Simulation summary

With r²SCAN on r²SCAN+rVV10 geometries, we obtain for one He atom in amorphous La2O3 (remark: not checked against measurements; a learned potential made the glass; in some cells counted from a lower form of the glass, or a structure isn't fully relaxed) an E_sol (most stable site, vs. free gas, < 0 if bound, median of 5 cells) of 0.17 eV.
Calculations on a Zn atom (bonded to 5 O at 1.95 to 2.24 Å) in amorphous oxide with a metal composition of In:Ga:Zn = 5:1:6 (quenched, defect-free, sample ID 5) with HSE06 on r²SCAN geometries (remark: such values missed their lab check; a learned potential made the glass; the sign means little, as η is near 1) yield a zinc-67 quadrupolar coupling C_Q of -25.5 MHz.
With RPBE on rescaled r²SCAN geometries, we obtain for P at a vacancy trap site in Pd (palladium) (No. 225) (P in 8-fold Pd coordination) (remark: not checked against measurements; run without spin, though r2SCAN would give the crystal moments) a binding energy E_b between the vacancy and the P interstitial (zero-point vibrations omitted, positive if binding is favourable) of 0.70 eV and an E_b(P–vacancy) for interstitial P (positive = bound, incl. r²SCAN ZPE) of 0.75 eV.
With ωB97X-D3(BJ), we obtain for the reaction of SiHCl2CH3 with HCl to form SiHCl3 and CH4 in the gas phase a change in entropy from reactants to products at 298 K and 1 bar of -15.2 J/(mol K) and a ΔZPE of reaction of 7.4 kJ mol⁻¹.
Calculations on a substitutional Bi impurity at the Si site in Si2N2O (disilicon dinitride oxide) (No. 36) (total spin moment of 0 μB in the -1 charge state and 1 μB in the -2 charge state) with DFT-r2SCAN (remark: it has rearranged away from the named sites; one charge is never the lowest (negative U); such energies were too low in their lab check) yield a vertical photoionization energy for electron emission from charge state -2 of 1.54 eV and a vertical transition energy for radiative hole capture, initial charge state -2 of 4.09 eV.
With optB88-vdW//rev-vdW-DF2, we obtain for the NbI5* → NbI4* + I* elementary reaction on Si-terminated NbSi2 ((10-12) facet) with an I precoverage of 5.2 per nm² (slab cell with a surface area of 1.53 nm²) (remark: the same calculation in rev-vdW-DF2 missed its lab check on clean surfaces' barriers; it may split as it lands; only an estimate, as no saddle converged) an activation barrier relative to the adsorbed reactant of 0.07 eV.
With LAK on r²SCAN geometries, we obtain for the O atom (of those within 4 Å) whose 1s level changes most at an O vacancy holding one H (charge -1; with two electrons trapped on metals) in InGaZnO4 in the amorphous phase (remark: such values missed their lab check; a learned potential made the glass; most sites may ionize in a larger cell; some sites aren't minima in HSE06; some sites include a lasting rearrangement of the glass; most sites are probably less stable than at charge +1) an unsigned ¹⁷O QCC (C_Q), avg. of 66 sites of 3.60 MHz, a smallest absolute ¹⁷O quadrupole coupling constant C_Q among 66 sites of 1.13 MHz, a max abs(C_Q) of ¹⁷O over 66 sites of 5.92 MHz, a 1σ variation over 66 sites in the unsigned ¹⁷O NMR quadrupolar coupling C_Q of 1.14 MHz, a ¹⁷O C_Q magnitude (mean of the 6 sites with 2 Ga and 1 Zn neighbors) of 4.23 MHz and a ¹⁷O C_Q magnitude (mean of the 5 sites with 1 Ga and 2 Zn neighbors) of 3.73 MHz.
With HSE06 on r²SCAN geometries, we obtain for an O atom (bonded to 1 In and 3 Ga at 1.95 to 2.33 Å) in amorphous In-Ga oxide (In:Ga = 1:1) (defect-free, quenched sample 5) (remark: such values missed their lab check; a learned potential made the glass) a ¹⁷O quadrupole coupling C_Q (eQV_zz/h) of 2.86 MHz.
With B3LYP-D4/C-PCM, we obtain for the first transition state in the aqueous cleavage of the Ge-Ge bond of Ge(OH)2F-GeH3 (a cluster model of germanium) by HF2⁻ (3 further explicit waters, etchant at 1 mol/L, associative path; at this point: Ge-F forms) (remark: the vibrations don't confirm a saddle) a Ge–Ge distance to the leaving group of 2.433 Å, a magnitude of the imaginary wavenumber of 26 cm⁻¹, a Ge···F distance for the bond being formed of 2.585 Å and an angle between the incoming and leaving groups at the reaction center of 80 degrees.
Calculations on (Ca, Sn) co-doped layered hexagonal AlN with 8.33% Ca and 8.33% Sn on the cation sites, layers held flat (fully relaxed Al40Ca4Sn4N48 supercell, one special quasi-random structure) with DFT-r2SCAN (remark: not checked against measurements) yield an E − E_wz of 251.7 meV per formula unit.
With HSE06 on r²SCAN geometries, we obtain for an O atom (bonded to 1 In and 2 Zn at 1.88 to 2.07 Å) in amorphous oxide with a metal composition of In:Ga:Zn = 4:1:1 (quenched, defect-free, sample ID 7) (remark: such values missed their lab check; a learned potential made the glass) a ¹⁷O quadrupole coupling C_Q (eQV_zz/h) of 5.53 MHz.
Calculations on a substitutional W impurity at the Hf site in HfO2 (hafnia) (No. 29) (charge 0, spin 1, about C1 symmetry, nucleus: Hf with 7 O at 2.04 to 2.24 Å, 3.43 Å from the atom with the most spin) with r²SCAN on HSE06 geometries (remark: hardly checked against measurements for such a metal; the electron may be partly the host's own; the isotropic part lacks core polarization) yield an isotropic hyperfine coupling constant of ¹⁷⁷Hf of 10.8 MHz and a ¹⁷⁷Hf anisotropic hyperfine parameter b (A∥ = a + 2b) of 0.24 MHz.
With DD-PBE0 on HSE06 geometries, we obtain for C on B's site next to C on N's site in BN (F-43m) (charge +1, spin 1/2, about Cs symmetry, nucleus: B with 3 N at 1.53 to 1.54 Å and 1 C at 1.72 Å, 1.72 Å from the atom with the most spin) an a_iso(¹¹B) of 4.04 MHz, a dipolar hyperfine coupling T of ¹¹B (A∥ = a_iso + 2T) of 11.6 MHz, a ¹¹B quadrupolar coupling constant C_Q of 0.91 MHz and a spin-up minus spin-down electron count in the atom's Voronoi cell of 0.097 electrons.
With r²SCAN+rVV10, we obtain for a C atom (in C2H5S; bonded to 2 H, C and S) of reacted EtSH (split into C2H5S (on Si) and H (on Si)) on unpassivated Si(111) surface in the 2×2 adatom–rest-atom structure (adsorbed at an areal density of 0.65/nm²) (remark: the real surface's full reconstruction is left out; other products may be lower) a bond length d(C-H) of 1.09 Å, a C–C bond length of 1.52 Å, a bond length d(C-S) of 1.84 Å and a vertical offset Δz from the highest non-H atom of the pre-adsorption surface of 2.7 Å.
Calculations on antipolar orthorhombic (Pbca) Hf0.5Zr0.5O2 with uncompensated vacancies on 1.56% of the O sites (clamped to the polar phase's (111) plane at +2% biaxial strain, in its own lowest orientation, one quasi-random Hf16Zr16O63 cell) with r²SCAN+rVV10 yield an average Bader charge of Hf of 2.73 e, an average Bader charge of Zr of 2.62 e and an average Bader charge of O of -1.36 e.
With r²SCAN+rVV10, we obtain for anatase-phase TiO2 with 1 Ti replaced by W and 2 O replaced by N in a cell of 16 formula units (lowest-energy configuration found, zero stress, space group Pm) (remark: not checked against measurements) an average Ti–ligand bond length of 1.949 Å, a d_min of Ti bonds of 1.843 Å, an effective co-ordination number of titanium of 5.9, a maximum displacement d_max of Ti from its ideal site of 0.14 Å, an average W–ligand bond length of 1.907 Å and a d_min of W bonds of 1.773 Å.
With rev-vdW-DF2, we obtain for S_Se + V_Se (same atomic plane) in a free-standing 2H-WSe2 ML a stable charge state at midgap Fermi level of 0.00 e.
Calculations on the dissociation of adsorbed CH3OH into adsorbed CH3O and H on CO-precovered Ir(111) (3.9 CO per nm²) (slab cell with a surface area of 1.03 nm²) with RPBE//rev-vdW-DF2 (remark: any barrier to entering the layer is left out) yield an apparent activation energy relative to the gas-phase reactant of 1.14 eV.
With r²SCAN+rVV10, we obtain for the reaction In-O + NH3 → In-NH2 + H-O of one molecule with one In-O bond in In2O3 glass (one representative bond of length 2.15 Å between the attacked In (bound to 5 O) and the departing O (bound to 4 In, at 99°, 102° and 107° to the bond)) (remark: a learned potential made the glass; other bonds change too) a zero-point vibrational energy correction for the pre-reactive complex with respect to the separated molecule and glass of 0.11 eV.
With DFT-r2SCAN, we obtain for an O atom (bonded to 1 In and 3 Zn; 2.90 Å from the defect) at an O vacancy (charge +2; the missing O was bonded to 1 In and 3 Zn; nearest metals Zn at 1.7 Å, Zn at 1.9 Å, Zn at 2.5 Å, In at 2.7 Å and Zn at 3.3 Å) in amorphous In-Zn-O with In:Zn = 1:5 (remark: such values missed their lab check; a learned potential made the glass; includes a lasting rearrangement of the glass; the sign means little, as η is near 1) a ¹⁷O quadrupole coupling C_Q (eQV_zz/h) of 1.96 MHz and a quadrupole asymmetry parameter η of 0.90.
Calculations on HF attack on a Cd(OH)(H2O)2-TeH cluster representing CdTe with Cd–Te bond rupture in aqueous medium (3 additional explicit water molecules, 1 M etchant, pathway in which the metal first binds the incoming group) with ωB97M-V/SMD//B3LYP-D4 (remark: this method missed its lab check; the metal has fewer neighbors than in many solids, so may react far more easily than its film; the metal may hold too few waters; ωB97M-V's barriers on metals are below measured ones) yield an overall free-energy barrier ΔG‡ (25 °C, largest climb from the reactants or any earlier minimum) of 65.6 kJ mol⁻¹ and a per-bond log10 TST rate (rate in s⁻¹) for 1 M etchant at T = 25 °C of 1.3.
With rev-vdW-DF2, we obtain for SiH4* → SiH3* + H* on Ru(0001) precovered with 6.9 Cl/nm² (slab cell with a surface area of 1.02 nm²) (remark: this method missed its lab check on clean surfaces' barriers) a reverse activation barrier from the separately adsorbed products of 0.44 eV.
Calculations on Sn migration by the vacancy mechanism in NiAl (Pm-3m) (starting from Sn on Ni's site and a vacancy of Ni, whose lowest pair has Sn moved to Al's site) with DFT-r2SCAN (remark: not checked against measurements; the host rearranges differently round the pair and the lone vacancy) yield an E_b(solute–vacancy), with E_b > 0 for attraction of 0.72 eV.
Calculations on the gas-phase dissociative ionization e⁻ + SiF(NMe2)2 → SiF(NMe2)⁺ + NMe2 + 2 e⁻ with CCSD(T)//ωB97X-D3(BJ) (remark: not checked against measurements) yield a 0 K thermochemical threshold energy of 10.80 eV.
Calculations on the aqueous cleavage of the Si-O bond of Si(OH)3-OC2H5 (a cluster model of deposited SiO2) by HF with H3O⁺ (microsolvated by 3 additional H2O, c(preassociated etchant) = 1 mol/L, associative path) with LC-ωPBE-D3(BJ)/SMD//B3LYP-D4 (remark: this method missed its lab check) yield an overall free-energy barrier ΔG‡ (25 °C, largest climb from the reactants or any earlier minimum) of 64.7 kJ mol⁻¹ and a log10 k (Eyring, per bond, k in s⁻¹, 25 °C, 1 M preassociated etchant) of 1.5.
With RPBE//rev-vdW-DF2, we obtain for the dissociation of adsorbed AlH(CH3)2 into adsorbed Al(CH3)2 and adsorbed H on the Al-terminated (100) surface of RuAl precovered with 3.1 cyclopentadienyl (Cp) per nm² (slab cell with a surface area of 1.61 nm²) (remark: it binds differently on the clean surface; the clean surface's cell may differ in width) an E_TS(covered) − E_TS(clean), both relative to the gas phase of 1.30 eV.
With r²SCAN on HSE06 geometries, we obtain for a substitutional Os impurity at the Ga site in beta-gallium(III) oxide (charge +2, spin 3/2, on the Ga site with 6 O at a mean 2.00 Å, about Cs symmetry, nucleus: O with 2 Ga at 1.89 Å and 1 Os at 1.94 Å, 1.94 Å from the atom with the most spin) (remark: in a test radical the isotropic part was over 25% off the all-electron value) an isotropic ¹⁷O hyperfine constant A_iso of -7.75 MHz and a ¹⁷O anisotropic HFCC A_aniso (A∥ = A_iso + 2A_aniso) of -5.21 MHz.
Calculations on a 4-layer stack of GaS in AbbA CaaC AbbA BaaB stacking (sites lettered from the bottom, anions in capitals) with rev-vdW-DF2 (remark: not checked against measurements) yield a van der Waals gap between the facing atomic planes of layers 1 and 2 from the bottom of 3.133 Å, a van der Waals gap between the facing atomic planes of layers 2 and 3 from the bottom of 3.125 Å and a van der Waals gap between the facing atomic planes of layers 3 and 4 from the bottom of 3.162 Å.
Calculations on an O vacancy with added F near the interface of orthorhombic Hf0.5Zr0.5O2(100) on amorphous SiO2 (1.9 Å into the amorphous SiO2 from interface 1) with DFT-HSE06 (remark: one site in one model; not checked against measurements) yield a binding energy (positive if bound) relative to interstitial F 5.9 Å into the amorphous SiO2 (Fermi level at mid-gap of orthorhombic Hf0.5Zr0.5O2) of 2.67 eV and a binding energy (positive if bound) relative to interstitial F 5.9 Å into the amorphous SiO2 (Fermi level at the CBM of orthorhombic Hf0.5Zr0.5O2) of 1.57 eV.
With rev-vdW-DF2, we obtain for the reaction Rh(hfac)(CO)2* → Rh(CO)2* + hfac* on Rh(111) precovered with 2.5 I per nm² (1.57 nm² cell, hfac: hexafluoroacetylacetonate) (remark: this method missed its lab check on clean surfaces' barriers; a ligand is bound by another atom than usual; the barrier may be too high, as the path starts above the reactants' lowest state) a reverse activation barrier from the separately adsorbed products of 1.10 eV.
Calculations on an O atom (bonded to 3 In and 1 Zn; 3.98 Å from the defect) at interstitial H (charge +1; as a hydroxyl; nearest metals Zn at 2.4 Å, In at 2.6 Å, In at 2.7 Å, In at 2.8 Å and In at 3.4 Å) in amorphous oxide with a metal composition of In:Ga:Zn = 3:1:1 with DFT-r2SCAN (remark: such values missed their lab check; a learned potential made the glass) yield a ¹⁷O quadrupole coupling C_Q (eQV_zz/h) of -2.04 MHz and a quadrupole asymmetry parameter η of 0.66.
With PBEsol on HSE06 geometries, we obtain for La on Hf's site next to Si on Hf's site in HfSiO4 (I41/amd) (charge -2, spin 1/2, about C1 symmetry, nucleus: O with 2 Si at 1.64 to 1.71 Å and 1 La at 2.46 Å, 1.71 Å from the atom with the most spin) an isotropic ¹⁷O hyperfine constant A_iso of -60.8 MHz, a ¹⁷O anisotropic HFCC A_aniso (A∥ = A_iso + 2A_aniso) of -5.66 MHz, a ¹⁷O C_Q of -5.69 MHz and a spin-up minus spin-down electron count in the atom's Voronoi cell of 0.039 electrons.